Calculated properties

Task: estimate the DFT-r2SCAN result for a free-standing [110] nanowire (d = 0.48 nm) of metallic silver (Ag) [Fm-3m, #225] (3 atoms per repeat, 300 K, current along the wire) (remark: not checked against measurements; another spin state competes).
Answer: ballistic conductance at E − E_F = -0.2 eV 2.91 G₀, ballistic conductance at E − E_F = -0.1 eV 2.99 G₀, ballistic conductance at E − E_F = +0.1 eV 3.00 G₀ and ballistic conductance at E − E_F = +0.2 eV 3.01 G₀

Task: estimate the ωB97M-V/SMD//B3LYP-D4 result for the splitting of the Ge–Ge bond of the SiGe model cluster GeH(GeH3)(SiH3)-GeH3 in water with HF2⁻ as the etching species (3 further explicit waters, etchant at 1 mol/L, an alternative to the lowest path found, direct path with no adduct) (remark: this method missed its lab check; ωB97M-V's barriers for Ge and SiGe are far above those from measured etch rates).
Answer: activation free energy at 25 °C (largest rise from the reactants or any earlier minimum) 161.8 kJ/mol

Task: estimate the RPBE ΔSCF on r2SCAN+rVV10 geometries result for a Cl atom (in ClSi; bonded to Si; one of 2 alike) of reacted Si2Cl6 (split into 2 × ClSi (on Mo) and 4 × Cl (on Mo)) on bare Mo(110) surface (coverage 0.89 per nm²) (remark: not checked against measurements; other products may be lower).
Answer: Cl 2p3/2 CLS vs. Si-bonded Cl in gas-phase Si2Cl6 (WF of the adsorbate-free surface added) -2.88 eV

Q: What does DFT-r2SCAN give for a Si dangling bond backed by two O and one Si near the SiO2/Si(110) interface (1.4 Å into the amorphous SiO2 from interface 1, total charge 0, reaction: Si-H + H2O → Si-OH + H2) (remark: one path at one site in one model; the products have a lower arrangement; not checked against measurements)?
A: The energy of the final state with respect to the neutral passivated site alone and a free H2O molecule is -0.51 eV.

Task: estimate the r2SCAN+rVV10 result for a substrate-free Hf0.5Zr0.5O2 film with a thickness of 8 cation layers, cut parallel to the (110) plane of the polar Pca21 crystal (polar axis c, Hf and Zr in alternate planes, at -1.5% biaxial strain, bare) (remark: not checked against measurements).
Answer: average bond distance in metal layer 1 counting inward from the surface (mean of top and bottom) 2.062 Å, average bond distance in metal layer 2 counting inward from the surface (mean of top and bottom) 2.121 Å, average bond distance in metal layer 3 counting inward from the surface (mean of top and bottom) 2.125 Å and average bond distance in metal layer 4 counting inward from the surface (mean of top and bottom) 2.128 Å

Task: estimate the r2SCAN+rVV10 result for In in place of Ti at the head-to-tail 90° domain wall on (101) in tetragonal PbTiO3 (charge -1, defect at (0.5, 0.5, 0.5) of the non-polar parent's cell, one defect per 89 Å² of wall) (remark: not checked against measurements; the periodic cell distorts the wall's potential step; uncorrected for its images' field, which can attract the wall).
Answer: defect binding energy at the domain wall, where positive values favor binding 0.128 eV and absolute value of the defect energy difference between the two domains 0.000 eV

Q: What does DFT-r2SCAN give for a carbon dopant on an aluminum site neighboring an oxygen self-interstitial (C_Al–O_i) in α-aluminum(III) oxide (charge -3, atom: C with 2 O at 1.25 to 1.28 Å and 1 Al at 1.86 Å, part of the defect)?
A: The ground-state q_Bader(C) is 1.07 e.

Q: What does RPBE ΔSCF on r2SCAN+rVV10 geometries give for an N atom (bonded to 2 H, and to Al and Ni of the surface) of intact adsorbed NH2 on clean (110)-oriented NiAl surface (coverage 1.08 per nm²) (remark: not checked against measurements)?
A: The work-function-corrected N 1s binding energy shift vs. N with 3 bonded H neighbours in NH3 vapour (Φ of the adsorbate-free surface added) is -2.87 eV.